Computed values

Compound; System; Method; Remark; O 1s binding energy shift in the initial-state approximation, relative to the O mean in the pristine film [eV]; ΔE_B(O 1s, initial state) with respect to the same site in the defect-free cell [eV]
Ga₂O₃ (amorphous); "O atom (bonded to 3 Ga; 2.92 Å from the defect) at an O vacancy holding two H (charge 0; as two H on metals; the missing O was bonded to 3 Ga; nearest metals Ga at 1.7 Å, Ga at 2.1 Å, Ga at 2.9 Å, Ga at 3.2 Å and Ga at 3.5 Å)"; DFT-r2SCAN; "not checked against measurements; a learned potential made the glass; with the core hole its sign may differ"; 0.41; 0.04
amorphous Ga-Zn oxide (Ga:Zn = 5:1); "O atom (bonded to 2 Ga and 1 Zn; 3.67 Å from the defect) at interstitial H (charge -1; as H on metal; nearest metals Ga at 1.6 Å, Ga at 2.3 Å, Ga at 2.8 Å, Ga at 2.9 Å and Zn at 3.0 Å)"; DFT-r2SCAN; "not checked against measurements; a learned potential made the glass; usually not the lowest form at this charge; without the cell's charged background, about 0.2 eV higher per unit of positive charge; with the core hole its sign may differ"; -0.04; -0.02
a-In–Ga–Zn–O with cation ratio In:Ga:Zn = 1:4:1; "O atom (bonded to 3 Ga and 1 Zn; 3.29 Å from the defect) at interstitial H (charge +1; as a hydroxyl; nearest metals Ga at 2.3 Å, Zn at 2.4 Å, Zn at 2.4 Å, Ga at 2.7 Å and Ga at 3.0 Å)"; DFT-r2SCAN; "not checked against measurements; a learned potential made the glass; without the cell's charged background, about 0.2 eV higher per unit of positive charge; with the core hole its sign may differ"; 0.51; 0.11
amorphous oxide of Ga and Zn in the atomic ratio 2:1; "O atom (bonded to 3 Ga; 3.08 Å from the defect) at an O vacancy (charge 0; the missing O was bonded to 2 Ga and 1 Zn; nearest metals Ga at 1.4 Å, Zn at 1.7 Å, Ga at 1.8 Å, Zn at 3.3 Å and Ga at 3.5 Å)"; DFT-r2SCAN; "not checked against measurements; a learned potential made the glass; with the core hole its sign may differ"; -0.07; 0.10